Computed values

| formula | case | functional | remark | ¹⁷O quadrupole coupling constant (C_Q) [MHz] | quadrupolar asymmetry parameter η_Q |
|---|---|---|---|---|---|
| InGaZnO4 in a low-density amorphous state at 5.53 g/cm³ | O atom (bonded to 1 In, 1 Ga and 1 Zn; to 2 In, 1 Ga and 1 Zn without the defect; 3.38 Å from the defect) at an O vacancy holding one H (charge -1; as H on metal; the missing O was bonded to 3 In and 1 Ga; nearest metals Zn at 1.4 Å, In at 1.8 Å, In at 2.3 Å, Ga at 3.0 Å and Ga at 3.5 Å) | r²SCAN | such values missed their lab check; a learned potential made the glass; metals trap two of the electrons, and in HSE06 such forms are almost never as stable as charge +1; includes a lasting rearrangement of the glass; the sign means little, as η is near 1 | 3.44 | 0.92 |